Calculated properties

According to r2SCAN with HSE06 band edges, an O vacancy in Ba$_{3}$ZnON$_{2}$ (P4/mmm) (remark: further charges may be stable) has an unpaired electron count at charge +1 of 1 and an unpaired electron count at charge 0 of 0.00.

At the r2SCAN with HSE06 band edges level, a K-on-Ba substitution in Na$_{2}$Ba$_{2}$UO$_{2}$S$_{4}$ (P-1) (remark: further charges may be stable) shows an unpaired electron count at charge 0 of 1 and an unpaired electron count at charge -1 of 0.00.

According to r2SCAN with HSE06 band edges, Nb on Mo's site in Mg3MoN4 (Pmn21) (remark: further charges may be stable) has an unpaired electron count at charge +3 of 0.00, an unpaired electron count at charge 0 of 1 and an unpaired electron count at charge -1 of 0.00.

At the r2SCAN with HSE06 band edges level, an Al-on-Zn substitution in sanmartinite (zinc tungsten oxide) (remark: further charges may be stable) shows an unpaired electron count at charge +1 of 0.00 and an unpaired electron count at charge 0 of 1.

At the r2SCAN with HSE06 band edges level, Ga on Ti's site in RbTiO(PO4) (Pna21) (site 4a at 0.25 0.76 0.82) shows an unpaired electron count at charge +1 of 0.00, an unpaired electron count at charge 0 of 1 and an unpaired electron count at charge -1 of 0.00.

At the r2SCAN with HSE06 band edges level, a F vacancy in Mg$_{2}$NF (I4$_{1}$/amd) shows an unpaired electron count at charge +1 of 0.00, an unpaired electron count at charge 0 of 1 and an unpaired electron count at charge -1 of 0.00.

According to r2SCAN with HSE06 band edges, an Al-on-Zr substitution in Ca$_{2}$ZrO$_{4}$ (Pbam) has an unpaired electron count at charge +1 of 0.00, an unpaired electron count at charge 0 of 1 and an unpaired electron count at charge -1 of 0.00.

At the r2SCAN+rVV10 with HSE06 band edges level, a Fe-on-Cd substitution in ordered CdSe$_{0.5}$S$_{0.5}$ (P-4m2) shows an unpaired electron count at charge +1 of 5 and an unpaired electron count at charge 0 of 4.

At the r2SCAN with HSE06 band edges level, K on Ba's site in BaCa2Si3O9 (P-1) (remark: further charges may be stable) shows an unpaired electron count at charge 0 of 1 and an unpaired electron count at charge -1 of 0.00.

According to r2SCAN with HSE06 band edges, interstitial H in β-aluminium trifluoride has an unpaired electron count at charge +1 of 0.00, an unpaired electron count at charge 0 of 1 and an unpaired electron count at charge -1 of 0.00.

According to r2SCAN with HSE06 band edges, a native Ti interstitial in rhombohedral barium metatitanate (remark: further charges may be stable) has an unpaired electron count at charge +4 of 0.00, an unpaired electron count at charge +3 of 1 and an unpaired electron count at charge +2 of 0.00.

At the r2SCAN+rVV10 with HSE06 band edges level, F on Se's site in TeSe (P1) (site 1a at 0.5 0.23 0.68) shows an unpaired electron count at charge +1 of 0.00, an unpaired electron count at charge 0 of 1 and an unpaired electron count at charge -1 of 0.00.

At the r2SCAN with HSE06 band edges level, Na on Mg's site in Na4MgTeO6 (C2) (remark: further charges may be stable) shows an unpaired electron count at charge 0 of 1 and an unpaired electron count at charge -1 of 0.00.

According to r2SCAN+rVV10 with HSE06 band edges, an Al vacancy in MgAl$_{2}$Se$_{4}$ (R-3m) (remark: further charges may be stable) has an unpaired electron count at charge +1 of 0.00, an unpaired electron count at charge -1 of 0.00, an unpaired electron count at charge -2 of 1 and an unpaired electron count at charge -3 of 0.00.

According to r2SCAN with HSE06 band edges, a Li-on-Sr substitution in Sr$_{2}$B$_{5}$O$_{9}$(OH)·H$_{2}$O (P1) (Wyckoff position 1a (0.0, 0.81, 0.48)) (remark: further charges may be stable) has an unpaired electron count at charge 0 of 1 and an unpaired electron count at charge -1 of 0.00.

At the r2SCAN with HSE06 band edges level, antisite N on the Al sublattice in ordered Ga$_{0.25}$Al$_{0.75}$N (P-43m) shows an unpaired electron count at charge +2 of 0.00, an unpaired electron count at charge +1 of 1, an unpaired electron count at charge 0 of 0.00, an unpaired electron count at charge -1 of 1 and an unpaired electron count at charge -2 of 0.00.

At the r2SCAN+rVV10 with HSE06 band edges level, a Cl-on-O substitution in C$_{14}$H$_{13}$N$_{5}$O$_{5}$ (P-1) (atomic position 2i: 0.38, 0.73, 0.93) shows an unpaired electron count at charge +1 of 0.00, an unpaired electron count at charge 0 of 1 and an unpaired electron count at charge -1 of 0.00.

At the r2SCAN with HSE06 band edges level, an O-on-F substitution in Rb$_{2}$NaAl$_{6}$F$_{21}$ (C2) (Wyckoff position 4c at (0.03, 0.65, 0.29)) (remark: By its imaginary polar vibration the perfect crystal would distort at 0 K, and these numbers are for the undistorted form) shows an unpaired electron count at charge +1 of 0.00, an unpaired electron count at charge 0 of 1 and an unpaired electron count at charge -1 of 0.00.

According to r2SCAN with HSE06 band edges, a native Bi interstitial in bismuth orthotantalate (Pnna) (remark: further charges may be stable) has an unpaired electron count at charge +5 of 0.00, an unpaired electron count at charge +4 of 1, an unpaired electron count at charge +3 of 0.00 and an unpaired electron count at charge +1 of 0.00.

At the r2SCAN with HSE06 band edges level, a F-on-O substitution in CaZn(CO$_{3}$)$_{2}$ (R-3) shows an unpaired electron count at charge +1 of 0.00, an unpaired electron count at charge 0 of 1 and an unpaired electron count at charge -1 of 0.00.

At the r2SCAN with HSE06 band edges level, a Mg-on-Al substitution in ordered Ga$_{0.5}$Al$_{0.5}$N (P3m1) (remark: further charges may be stable) shows an unpaired electron count at charge 0 of 1 and an unpaired electron count at charge -1 of 0.00.

At the r2SCAN with HSE06 band edges level, a Fe-on-Ga substitution in silver gallium germanium sulfide (I-4) (remark: further charges may be stable) shows an unpaired electron count at charge 0 of 5 and an unpaired electron count at charge -1 of 4.

At the r2SCAN+rVV10 with HSE06 band edges level, interstitial H in ordered W$_{0.5}$Mo$_{0.5}$S$_{2}$ (P-3m1) shows an unpaired electron count at charge +1 of 0.00, an unpaired electron count at charge 0 of 1 and an unpaired electron count at charge -1 of 0.00.

According to r2SCAN+rVV10 with HSE06 band edges, a Ga vacancy in Ga$_{2}$GeTe (I-42d) (remark: further charges may be stable) has an unpaired electron count at charge +1 of 0.00, an unpaired electron count at charge -1 of 0.00, an unpaired electron count at charge -2 of 1 and an unpaired electron count at charge -3 of 0.00.

According to r2SCAN+rVV10 with HSE06 band edges, a N-on-O substitution in α-divanadium pentoxide (Pmmn) (on the 4e position, fractional coordinates 0.25, 0.57, 1.0) has an unpaired electron count at charge +3 of 0.00 and an unpaired electron count at charge +2 of 1.

At the r2SCAN with HSE06 band edges level, V on Zn's site in CdZnGe2P4 (I-4) (remark: further charges may be stable) shows an unpaired electron count at charge +1 of 2 and an unpaired electron count at charge 0 of 3.

According to r2SCAN with HSE06 band edges, an Al-on-Ge substitution in barium tetragermanate (P321) (Wyckoff position 1a (0, 0, 0)) has an unpaired electron count at charge +1 of 2, an unpaired electron count at charge 0 of 1 and an unpaired electron count at charge -1 of 0.00.

At the r2SCAN with HSE06 band edges level, F on O's site in HgCdO2 (C2/m) (remark: further charges may be stable; The perfect crystal gains by a distortion that a defect or a carrier set off in another calculation, so it is probably unstable at 0 K, and these numbers are for the undistorted form) shows an unpaired electron count at charge +1 of 0.00 and an unpaired electron count at charge 0 of 1.

At the r2SCAN with HSE06 band edges level, a Ti-on-Ta substitution in Li$_{5}$TaO$_{5}$ (C2/m) shows an unpaired electron count at charge +1 of 0.00, an unpaired electron count at charge 0 of 1, an unpaired electron count at charge -1 of 0.00 and an unpaired electron count at charge -2 of 1.

At the r2SCAN with HSE06 band edges level, a Eu-on-Ca substitution in Ca$_{2}$CuZn$_{2}$P$_{3}$ (P6$_{3}$/mmc) shows an unpaired electron count at charge 0 of 7.

At the r2SCAN with HSE06 band edges level, a native O interstitial in Zn$_{4}$P$_{6}$ON$_{12}$ (I-43m) shows an unpaired electron count at charge 0 of 0.00, an unpaired electron count at charge -1 of 1 and an unpaired electron count at charge -2 of 0.00.

According to r2SCAN with HSE06 band edges, antisite Se on the Ga sublattice in GaPSeS$_{3}$ (P1) has an unpaired electron count at charge +1 of 0.00, an unpaired electron count at charge 0 of 1 and an unpaired electron count at charge -1 of 0.00.